Computed values

Calculations on the hexagonal hafnium nickel germanide HfNi$_3$Ge$_2$(10$\bar{1}$0) surface (space group P6$_3$/mmc) (thickness t = 7.0 Å) with PBEsol yield a density of states N(E) averaged over approximately E$_F$ ± 0.2 eV of 0.651 states/eV per atom. Calculations on the trigonal europium aluminum germanide EuAl$_2$Ge$_2$(11$\bar{2}$0) surface (space group P$\bar{3}$m1) (thickness t = 4.2 Å) with r2SCAN yield a surface energy σ of 0.9 J/m^2.